DFT results

At the r2SCAN+rVV10 level, the etch step *NH + HF(g) → F (on 1 Al) + *NH-H (HF splitting its H-F bond) on AlN(101̄0) terminated by one OH per top Al and one H per top N (surface area of 0.93 nm² per cell) (remark: the surface is metastable, as it has a lower form) shows a nitrogen-hydrogen distance in the transition-state geometry, for the bond that forms of 1.15 angstrom, a F-H separation at the saddle point (bond broken in the reaction) of 1.31 angstrom and a lower limit of the imaginary vibrational frequency at the transition state of 190 cm-1. At the r2SCAN+rVV10 level, the etch step *NH2 + *NH → *N + NH3(g) (NH3 forming from NH2 and a neighbouring NH; once the site has reacted with 3 HCl) on bare ZrN(100) (1.36 nm² cell) (remark: its electronic state is in doubt; the saddle covers only a later part of the step) shows a nitrogen-hydrogen distance in the transition-state geometry, for the bond that forms of 1.41 angstrom, a N-H separation at the saddle point (bond broken in the reaction) of 1.23 angstrom, a N-Zr distance at the transition state, a bond that the reaction breaks, shorter of two of 2.27 angstrom, a r‡(N-Zr), longer of two cleaved bonds of 3.97 angstrom and a lower limit of the imaginary vibrational frequency at the transition state of 1148 cm-1.